With r²SCAN, we obtain for LiBa<sub>2</sub>Ge<sub>3</sub> (P6/mmm) a formation energy of -0.64 eV/atom.
With r²SCAN, we obtain for ZnScO (P4/mmm) a formation energy of -1.93 eV/atom.
Calculations on Ti2Se (P4/nmm) with r²SCAN yield a formation energy of -0.85 eV/atom.
Calculations on SrBiCoSbO<sub>6</sub> (R3) with r2SCAN+U yield a formation energy of -1.91 eV/atom.
Calculations on Sc<sub>3</sub>In<sub>3</sub>(NO<sub>3</sub>)<sub>2</sub>F<sub>16</sub> (P-1) with r²SCAN yield a formation energy of -2.73 eV/atom.
Calculations on RhPdGe (Pnma) (NM calculation) with r²SCAN yield a formation energy of -0.46 eV/atom.
Calculations on Ni<sub>2</sub>MoO<sub>5</sub> (I4<sub>1</sub>/amd) with r2SCAN+U yield a formation energy of -1.48 eV/atom.
With r²SCAN, we obtain for BaYCuO<sub>3</sub> (Pnma) a formation energy of -2.64 eV/atom.
Calculations on HgTeS3 (Cc) with r²SCAN yield a formation energy of -0.01 eV/atom.
With r2SCAN+rVV10, we obtain for TbInSb2 (P21/m) a formation energy of -0.72 eV/atom.
With r²SCAN, we obtain for GeSeS<sub>2</sub> (R-3) a formation energy of -0.24 eV/atom.
With r2SCAN+U, we obtain for Sr<sub>2</sub>CrOsO<sub>6</sub> (P4/mcc) a formation energy of -2.45 eV/atom.
With r²SCAN, we obtain for Bi3TaO8 (P-1) a formation energy of -1.75 eV/atom.
With r²SCAN, we obtain for CuCo<sub>2</sub>Se<sub>3</sub> (P-3m1) a formation energy of -0.24 eV/atom.
With r²SCAN, we obtain for IrSiO<sub>4</sub> (Pmma) a formation energy of -1.68 eV/atom.
With r²SCAN, we obtain for Ga<sub>2</sub>HfO<sub>3</sub> (I4/mmm) a formation energy of -2.19 eV/atom.
With r²SCAN, we obtain for Sr<sub>2</sub>WO<sub>5</sub> (P2<sub>1</sub>/c) a formation energy of -2.96 eV/atom.
Calculations on Mn<sub>3</sub>CTe (P-4m2) with r²SCAN yield a formation energy of -0.07 eV/atom.
Calculations on WRh<sub>3</sub>As<sub>5</sub> (C2/m) with r2SCAN+rVV10 yield a formation energy of -0.34 eV/atom.
Calculations on SrMoAs<sub>2</sub> (I-42d) (NM calculation) with r2SCAN+rVV10 yield a formation energy of -0.32 eV/atom.
With r²SCAN, we obtain for Zn2InN (P1) a formation energy of 0.00 eV/atom.
With r2SCAN+rVV10, we obtain for ScAl<sub>4</sub>Bi<sub>4</sub> (P1) a formation energy of -0.14 eV/atom.
Calculations on Cs<sub>2</sub>KMgInSn<sub>3</sub> (P2<sub>1</sub>2<sub>1</sub>2<sub>1</sub>) with r²SCAN yield a formation energy of -0.30 eV/atom.
With r²SCAN, we obtain for Al<sub>2</sub>RhO<sub>5</sub> (Pnnm) a formation energy of -2.30 eV/atom.
With r²SCAN, we obtain for phosphorus(V) nitride (P<sub>3</sub>N<sub>5</sub>) (P2<sub>1</sub>/c) a formation energy of -0.40 eV/atom. When P3N5 (phase not stated) is measured, the formation enthalpy is -71.4 kcal/mol, or -0.387 eV/atom (298 K).
With r²SCAN, we obtain for CaIr2O5 (C2/m) a formation energy of -1.39 eV/atom.
Calculations on Ge<sub>3</sub>WN<sub>6</sub> (P2<sub>1</sub>/m) with r²SCAN yield a formation energy of -0.17 eV/atom.
Calculations on Bi<sub>2</sub>IrO<sub>5</sub> (Pc) with r2SCAN+rVV10 yield a formation energy of -1.13 eV/atom.
With r2SCAN+rVV10, we obtain for VPt<sub>2</sub>Sb<sub>3</sub> (P2<sub>1</sub>/m) a formation energy of -0.46 eV/atom.
With r2SCAN+rVV10, we obtain for FeSi3P5 (P1) a formation energy of -0.24 eV/atom.
Calculations on Cd2Zn3O5 (C2) with r²SCAN yield a formation energy of -1.43 eV/atom.
Calculations on TlAgCd<sub>6</sub>O<sub>8</sub> (Fm-3m) with r²SCAN yield a formation energy of -1.06 eV/atom.